Within DFT-r2SCAN, a Ga atom (bonded to 5 O; 3.61 Å from the defect) at an O vacancy (charge 0; the missing O was bonded to 1 In and 3 Ga; nearest metals Ga at 1.4 Å, In at 2.0 Å, Ga at 2.3 Å, Ga at 2.6 Å and Ga at 3.5 Å) in amorphous phase of In-Ga-Zn-O with 1:2:1 cation stoichiometry (remark: such values missed their lab check; a learned potential made the glass) is found to have a quadrupole coupling C_Q of ⁷¹Ga of 6.9 MHz and a field-gradient asymmetry η of 0.69.
Within rev-vdW-DF2, an ordered monolayer of the silanetriol C6H8O3Si (O-H* + R-Si(OH)3 → O-Si(OH)2R* + H2O, R = phenyl) on α-quartz SiO2(10-10) with 7.6 vicinal silanols per nm² (coverage 3.82 molecules nm⁻², 2 per surface cell) (remark: this kind of calculation missed its lab check; such changes were mostly too negative; the silanes aren't cross-linked) is found to have a change in work function on coating (the step in the vacuum level, with no band bending) of -0.69 eV.
Within r²SCAN+rVV10, Zn/Sb co-substituted anatase TiO2 with 1 Zn and 2 Sb on the Ti sublattice per 16 f.u. (most stable arrangement identified, cell fully relaxed at 0 GPa) (remark: this method missed its lab check; the rutile cell can't hold a distortion that may lower it; these methods wrongly put other TiO2 phases below rutile) is found to have an energy relative to the rutile phase of 55.3 meV per formula unit.
Within DFT-r2SCAN, vacancy-mediated Ta diffusion in tetragonal Al3Ru2 (I4/mmm, tetragonal) (begun from Ta on an Ru site and an Ru vacancy, lowest pair configuration with Ta relocated to an Al site) (remark: this method missed its lab check; an upper bound) is found to have an activation energy of diffusion at a fixed vacancy concentration of 3.16 eV.
Ge on Zr's site next to Ge on Zr's site in monoclinic ZrO2 (P21/c) (charge +1, spin 1/2, about Ci symmetry, nucleus: Zr with 7 O at 2.05 to 2.30 Å, 4.52 Å from the atom with the most spin, mean of 2 alike) was studied in DFT-HSE06, where its quadrupole coupling eQVzz/h of ⁹¹Zr equals -26.9 MHz, its field-gradient asymmetry η equals 0.14 and its net spin on the atom (in its Voronoi cell) equals 0.000 electrons.
Within transition-state theory on r²SCAN+rVV10 with RPBE's prefactor, the Rh monomer at an A step (square microfacet) on Ni(111) (remark: this method missed its lab check on barriers) is found to have a rate per path of hopping along the step's foot (25 °C) of 540 s⁻¹, a rate per path of hopping along the step's foot (100 °C) of 50000 s⁻¹, a rate per path of hopping along the step's foot (250 °C) of 8.9e+06 s⁻¹ and a rate per path of hopping along the step's foot (400 °C) of 1.6e+08 s⁻¹.
Within r²SCAN ΔSCF on r²SCAN+rVV10 geometries, a Cl atom (bonded to Si of the surface) of reacted MoO2Cl2 (split into ClMoO2 (on Si) and Cl (on Si)) on clean Si(100)-p(2×2) with buckled dimers (adsorbed at an areal density of 0.85/nm²) (remark: not checked against measurements; other products may be lower) is found to have a core-level Cl 2p3/2 binding-energy shift (relative to Cl bonded to Mo in gaseous MoO2Cl2) of -2.43 eV, an initial-state part of the Cl 2p3/2 shift (relative to Cl bonded to Mo in gaseous MoO2Cl2) of -0.70 eV and a final-state (screening) part of the Cl 2p3/2 shift (relative to Cl bonded to Mo in gaseous MoO2Cl2) of -1.73 eV.
Na on the Al site in tetragonal Al2AsSb (P-4m2, tetragonal) (alloy with ordered site occupancies) was studied in DD-RSH-CAM, where its distance from the Na atom to its nearest neighbour, As (charge 0) equals 2.67 Å, its displacement of the Na atom from the lattice site (charge 0) equals 0.72 Å, its distance from the Na atom to its nearest neighbour, As (charge -1) equals 2.63 Å, its displacement of the Na atom from the lattice site (charge -1) equals 0.50 Å, its distance from the Na atom to its nearest neighbour, As (charge -2) equals 2.65 Å and its displacement of the Na atom from the lattice site (charge -2) equals 0.38 Å.
Within DFT-r2SCAN, P on the O site in wurtzite OZn (P63mc, hexagonal) (total magnetization (μB): 1 for q = +6, 0 for q = +5) (remark: it has rearranged away from the named sites; the same atoms are lower as another defect; an unsure charge correction; one charge would lose its carrier to a band) is found to have a mass-weighted displacement ΔQ between the charge states (+6/+5) of 9.00 amu^½ Å and a largest displacement of an atom between the charge states (+6/+5) of 0.64 Å.
Within r²SCAN+rVV10 with HSE06 band edges, Br on the Se site in tetragonal MgSe2Zn (P-4m2, tetragonal) (chemically ordered alloy, growth conditions giving the lowest formation energy, Δμ(Br) = -1.92 eV, Δμ(Se) = -1.66 eV with respect to elemental Br and Se) (remark: not checked against measurements) is found to have a formation energy with Fermi level at valence band top (charge +1) of -1.17 eV, a formation energy with Fermi level at valence band top (charge -1) of 5.01 eV and a formation energy with Fermi level in mid gap of 0.30 eV.
the bond scission of adsorbed NH2NH that gives NH2N* and H* on rhodium (100) was studied in RPBE//rev-vdW-DF2, where its activation barrier from the adsorbed reactant equals 0.94 eV.
Within r²SCAN+rVV10, the etch step *OH + *OH → *O + H2O(g) (H2O forming from OH and a neighbouring OH; once the site has reacted with 2 HF) on bare a-Al2O3 (at a site with one O that starts bonded to H at 0.97, Al at 1.86 and Al at 1.87 Å, whose 0.97 Å bond breaks, 1.11 nm² cell) (remark: one patch of a glass that a learned potential made) is found to have a change in the cell's outward dipole (at the transition state, from the surface before the step) of 0.30 e Å, a highest occupied level of the slab (after the step, with any gaseous product gone, relative to vacuum) of -7.47 eV, a lowest unoccupied level of the slab (after the step, with any gaseous product gone, relative to vacuum) of -3.11 eV and a change in the cell's outward dipole (after the step, with any gaseous product gone, from the surface before the step) of -0.22 e Å.
Within r²SCAN+rVV10, initially bare α-MoO3(010), after adsorbing 5.4 HF per nm² (1.29 nm² cell) (remark: a rebuilt layer, which a real surface needn't reach; from a provisional projection; the slab may be too thin) is found to have a mean H-O ICOHP (added H bonded to 1 O) of -9.18 eV and a mean H-O bond order ICOBI (added H bonded to 1 O) of 0.73.
gaseous GeH3(hmds) (name: (bis(trimethylsilyl)amino)germane) was studied in ωB97X-D3(BJ), where its zero-point energy equals 6.943 eV.
Within binary-encounter-Bethe (BEB) theory on G0W0 levels//ωB97X-D3(BJ), gaseous SeOF2 (name: difluorooxoselenium) (remark: not checked against measurements) is found to have a total electron-impact ionization cross section at 15 eV of 0.255 Å², a total electron-impact ionization cross section at 20 eV of 1.32 Å², a total electron-impact ionization cross section at 30 eV of 3.48 Å², a total electron-impact ionization cross section at 50 eV of 5.76 Å², a total electron-impact ionization cross section at 70 eV of 6.65 Å² and a total electron-impact ionization cross section at 100 eV of 6.97 Å².
Vacancy-mediated Bi diffusion in cubic AlRu (Pm-3m, cubic) (Al sublattice, paired with V_Al, rich limits at the elemental references or the onset of spontaneous vacancy formation, other compounds not considered) was studied in DFT-r2SCAN (remark: this method missed its lab check; a structure wasn't relaxed in its final electronic state; an upper bound; the vacancy wasn't relaxed in its final electronic state; diffusion in real samples may be far faster), where its activation energy of diffusion with equilibrium vacancies (Ru-rich) equals 5.38 eV and its activation energy of diffusion with equilibrium vacancies (Al-rich) equals 6.80 eV.